{"formula": "CuGeAsTe", "sg": "No. 160", "case": "(11-26) facet", "xc": "RPBE", "surface energy σ [J/m2]": 0.2}
{"formula": "In2GeSe", "sg": "No. 122", "xc": "r2SCAN with spin-orbit coupling", "E_g (r2SCAN+SOC) [eV]": 0.15}